orthorhombic Nb3Zn in Pmm2
functional: DFT (PBE)
lowest optical phonon at the zone centre (negative if imaginary): -114.3 cm⁻¹

IrTe2 in C2/m, -1% biaxial strain in the (001) plane
functional: PET-MAD-S 1.6 (machine-learned potential)
energy relative to the unstrained cell: 2.397 meV/atom
mean in-plane stress, positive in tension: -1.607 GPa